First-principles data

A Zn atom (neighbours O at 1.91, 2.03 and 2.13 Å; H at 1.63 Å; nearest metal Zn at 2.93 Å; 1.63 Å from the defect) at interstitial H (charge -1; as H on metal; nearest metals Zn at 1.6 Å, Zn at 2.0 Å, Zn at 2.5 Å, Zn at 2.7 Å and Zn at 3.1 Å) in amorphous InGaZnO_x (In/Ga/Zn molar ratio 1/1/4) was studied in r²SCAN (remark: not checked against measurements; a learned potential made the glass; usually not the lowest form at this charge; without the cell's charged background, about 0.2 eV higher per unit of positive charge; with the core hole its sign may differ), where its initial-state Zn 1s core-level shift (CLS) from the mean Zn binding energy in the defect-free film equals 0.28 eV and its initial-state Zn 1s core-level shift (CLS) from the same atom's binding energy in the pristine structure equals 0.00 eV.
A Zn atom (bonded to 4 O; 2.71 Å from the defect) at interstitial H (charge -1; as a hydroxyl; nearest metals In at 2.6 Å, Zn at 2.6 Å, In at 2.6 Å, In at 2.6 Å and Zn at 2.7 Å) in amorphous InGaZnO_x (In/Ga/Zn molar ratio 2/1/1) was studied in r²SCAN (remark: not checked against measurements; a learned potential made the glass; it may ionize in a larger cell; metals trap two of the electrons, and in HSE06 such forms are almost never as stable as charge +1; without the cell's charged background, about 0.2 eV higher per unit of positive charge; with the core hole its sign may differ), where its initial-state Zn 1s core-level shift (CLS) from the mean Zn binding energy in the defect-free film equals 0.05 eV and its initial-state Zn 1s core-level shift (CLS) from the same atom's binding energy in the pristine structure equals -0.12 eV.